one-shot HSE06 on r²SCAN+rVV10 orbitals and geometries predicts that an m-HfO<sub>2</sub> (111) slab in vacuum (P21/c, 6 cation layers) (Al-doped in the first subsurface cation layer, 2 Al on Hf sites and 1 oxygen vacancy per 49 Å², unpassivated) (remark: not checked against measurements; the k-mesh can miss a band edge) has an IP (surface near the dopants) of 7.75 eV, an IP (far surface) of 7.93 eV, a depth of the conduction band minimum below the vacuum level of the face near the dopants of 2.03 eV, a depth of the conduction band minimum below the vacuum level of the far face of 2.22 eV and a calculated energy gap (counting any surface states) of 5.71 eV.

HSE06 on r²SCAN+rVV10 geometries gives zinc blende ZnO with Li on 8.33% of the cation sites and Sc on 8.33% of the cation sites (stress-free, one quasi-random Zn40Li4Sc4O48 cell) (remark: this method missed its lab check) a calculated energy gap (counting any defect levels) of 2.71 eV.

r²SCAN+rVV10 on r²SCAN geometries gives an excess La atom in non-crystalline HfO<sub>2</sub> (E<sub>F</sub> − E<sub>VBM</sub> = E<sub>g</sub>/2) (remark: not checked against measurements; a learned potential made the glass) a ground-state charge state of 3 e.

HSE06 gives a niobium atom occupying a silicon lattice site (Nb<sub>Si</sub>) in 4H-SiC (4H polytype, charge 0, spin 1/2, on the quasi-cubic site of Si, about C1 symmetry, nucleus: Si with 4 C at 1.86 to 1.89 Å, 3.21 Å from the atom with the most spin) (remark: not fully relaxed) a Voronoi spin population of the atom of 0.019 electrons, an atomic s spin population ρ<sub>s</sub> (PAW sphere) of 0.006 electrons, a p-projected spin magnetization within the atom's PAW sphere of 0.006 electrons and a d contribution to the site's PAW-sphere spin magnetisation of 0.002 electrons.